Simulation summary

crystal	space group	case	theory	remark	result
Si52N56H16 model of Si-rich a-SiN:H with 13% hydrogen content	-	one NH3 molecule, lowest-energy interstitial site of one cell, centre 2.31 Å from the nearest pristine host atom, shortest contact with the host N···Si 1.99 Å	PBE0-D3(BJ) on r2SCAN+rVV10 geometries	not checked against measurements; the glass is a bond-switching model; for the intact gas, which may also react with the glass	insertion energy (from the gas phase, negative when bound) -1.00 eV
Na2Si2O5 glass	-	one Ar atom, lowest-energy interstitial site of one cell, centre 2.63 Å from the nearest pristine host atom, shortest contact with the host Ar···Na 2.80 Å	r2SCAN+rVV10	not checked against measurements; a learned potential made the glass	insertion energy (from the gas phase, negative when bound) 0.06 eV; zero-point energy (ZPE) contribution to the energy of solution 0.02 eV
NiAl	Pm-3m, #221	Cr replacing Al (Cr_Al)	RPBE on r2SCAN geometries	not checked against measurements	solution energy of Cr relative to bulk Cr and bulk Al 1.62 eV
GeS2 glass	-	one NH3 molecule, lowest-energy interstitial site of one cell, centre 2.81 Å from the nearest pristine host atom, shortest contact with the host N···Ge 2.00 Å	r2SCAN on r2SCAN+rVV10 geometries	not checked against measurements; a learned potential made the glass; bonds of the glass change	insertion energy (from the gas phase, negative when bound) -1.04 eV
RuSi	Pm-3m, #221	Fe replacing Si (Fe_Si), chemical potentials bounded by the elemental phases or spontaneous vacancy formation, competing compounds not considered	r2SCAN meta-GGA	not checked against measurements	Fe impurity formation energy in the Ru-rich limit, referenced to bulk Fe 0.34 eV; Fe impurity formation energy in the Si-rich limit, referenced to bulk Fe 0.61 eV
CoSi	P213, #198	nitrogen trapped by the cobalt vacancy, N adjacent to 3 Si and 1 Co, including the cost of creating the Co vacancy, relative to gas-phase N2 and pure cobalt	r2SCAN meta-GGA	not checked against measurements	E_sol (no ZPE) 3.43 eV; heat of solution with zero-point correction 3.46 eV
VC	Fm-3m, #225	one B atom captured by the V monovacancy, B with 4 C neighbours, host C displaced off lattice sites, vacancy formation included, B from α-rhombohedral B, removed V referenced to the pure element	r2SCAN meta-GGA	not checked against measurements; run without spin, though r2SCAN would give the crystal moments	E_sol (no ZPE) 3.67 eV
WC	P-6m2, #187	Zr replacing W (Zr_W), chemical potentials bounded by the elemental phases or spontaneous vacancy formation, competing compounds not considered	optB86b-vdW on r2SCAN geometries	not checked against measurements; may not be converged with the cell's size	Zr impurity formation energy in the W-rich limit, referenced to bulk Zr 0.94 eV; Zr impurity formation energy in the C-rich limit, referenced to bulk Zr 0.45 eV